Simulation summary

P2-NaCoO2 in P63/mmc by DFT-HSE06 (remark: doubtful: two programs disagree under PBEsol) -> theoretical band-gap energy 4.04 eV
BaNb6O16 in Amm2 by DFT-HSE06 -> theoretical band-gap energy 3.11 eV